{"formula": "NiCoFe2Se8", "sg": "P2, monoclinic", "xc": "r2SCAN+rVV10", "magnetic moment per atom [μ_B/atom]": 0.2}
{"formula": "KTaF6", "sg": "Cmcm, orthorhombic", "xc": "DFT-PBE", "magnetic moment per atom [μ_B/atom]": 0.0}